crystal & symmetry & case & method & remark & surface energy [J/m²] \\
\hline
anticotunnite Li₂O (0 1 0) & - & d_slab = 9.3 Å & PBEsol+D3 & doubtful: it includes the strain energy of another functional's geometry & 1.40 \\
tetragonal Pd₂NiAu (1 1 0) & P4/mmm & d_slab = 7.9 Å & EAM (force field) & - & 1.46 \\